Calculated properties

formula & space group & case & method & surface energy [J/m²] \\
\hline
Rh$_{2}$TbB$_{2}$C & No. 139 & (101) facet, top layer half a layer of Tb, then Rh & r2SCAN & 2.06 \\
Ni$_{2}$GeO$_{4}$ (nickel germanate) & No. 227 & (100) facet, top layer half a layer of Ni$_{2}$O$_{4}$, then Ge & r²SCAN+U & 1.66 \\
Ta$_{3}$LaSr$_{2}$O$_{11}$ & No. 71 & (001) facet, top layer Sr, then 2 O & r2SCAN & 0.58 \\
SmCu4Ag & F-43m & (100) surface, ending in half a plane of Ag over 2 Cu & r2SCAN & 1.43 \\
Al$_{2}$Fe$_{3}$B$_{2}$ & No. 10 & (10$\bar{1}$) facet, top layer Al, then Fe & r2SCAN & 2.04 \\
Ni$_{5}$Sb$_{2}$ & No. 12 & (101) facet, top layer Ni$_{5}$Sb$_{2}$, then Ni$_{5}$Sb$_{2}$ & r2SCAN & 1.30 \\
perovskite CrMn$_{2}$SbO$_{6}$ & - & (101) facet, top layer O, then O and O & r²SCAN+U & 1.22 \\
Al$_{2}$CaGe$_{2}$O$_{8}$ & No. 147 & (0001) facet, top layer half a layer of Ca, then 3 O & r2SCAN & 0.86 \\
Ba2Pd2Ga3 & C2/m & (001) surface, ending in half a plane of Ga over Pd & r2SCAN & 0.67 \\
pyrite FeS2 & Pa-3 & (100) surface, ending in S over Fe & r2SCAN & 1.19 \\
Mo$_{6}$DyS$_{8}$ Chevrel phase & - & (01$\bar{1}$2) facet, top layer S, then half a layer of S and Mo & r2SCAN & 0.74 \\
Mn$_{2}$Ca$_{3}$O$_{6}$ & No. 139 & (001) facet, top layer O, then Ca & r²SCAN+U & 1.11 \\
LiHSO$_{4}$ (lithium hydrogen sulfate) & No. 14 & (010) facet, top layer LiO, then O & r²SCAN+rVV10 & 0.52 \\
Ba$_{5}$P$_{4}$ & No. 64 & (100) facet, top layer P, then 2 Ba & r²SCAN+rVV10 & 0.78 \\
CaSnO$_{3}$ (calcium stannate) & No. 148 & (10$\bar{1}$4) facet, top layer O, then 2 O & r2SCAN & 1.17 \\
Ti2CN & P4/mmm & (100) surface, ending in half a plane of TiC over TiN & r2SCAN & 2.42 \\
NiAs-type molybdenum mononitride & No. 194 & (10$\bar{1}$0) facet, top layer N, then 2 Mo & r2SCAN & 2.01 \\
Cs3CoCl5 & I4/mcm & (101) surface, ending in half a plane of Cl over Cl and Cs & r²SCAN+U+rVV10 & 0.27 \\
Ga$_{4}$Au$_{3}$Sr & No. 123 & (102) facet, top layer Ga, then AuGa & r2SCAN & 0.82 \\
NaCl-type mercury telluride & - & (110) facet, top layer half a layer of HgTe, then HgTe & r²SCAN+rVV10 & 0.53 \\
Tb2BiO2 & I4/mmm & (103) surface, ending in O over Tb2Bi & r2SCAN & 0.87 \\
Ti$_{2}$NiS$_{4}$ & No. 12 & (20$\bar{1}$) facet, top layer S, then Ti & r2SCAN & 0.51 \\
Na$_{2}$S$_{2}$O$_{7}$ (sodium disulfate) & No. 2 & (010) facet, top layer O, then O and Na & r2SCAN & 0.26 \\
monoclinic iron germanide & - & (010) facet, top layer FeGe, then FeGe & r2SCAN & 1.29 \\
ordered Mg$_{0.75}$Zn$_{0.25}$O & No. 8 & (010) facet, top layer Mg$_{3}$ZnO$_{4}$, then Mg$_{3}$ZnO$_{4}$ & r2SCAN & 1.45 \\
InCuEr & No. 189 & (10$\bar{1}$0) facet, top layer half a layer of InCuEr, then In & r2SCAN & 1.45 \\
BiIn$_{6}$ & No. 148 & (10$\bar{1}$1) facet, top layer In, then In and In & r2SCAN & 0.37 \\
ZrGe$_{2}$O$_{6}$ & No. 15 & (11$\bar{1}$) facet, top layer O, then Ge & r2SCAN & 0.84 \\
CaB$_{2}$O(OH)$_{6}$·2H$_{2}$O & No. 2 & (001) facet, top layer H, then H, O (out of OH), H, H (out of OH) and O & r²SCAN+rVV10 & 0.50 \\
SnAu$_{2}$Cs$_{2}$S$_{4}$ & No. 70 & (010) facet, top layer 2 S, then Cs$_{2}$Au$_{2}$Sn & r²SCAN+rVV10 & 0.32 \\
PrLiO$_{2}$ & No. 14 & (001) facet, top layer O, then LiPrO & r2SCAN & 1.30 \\
AuPdY$_{2}$ & No. 11 & (001) facet, top layer Y, then Au & r2SCAN & 1.28 \\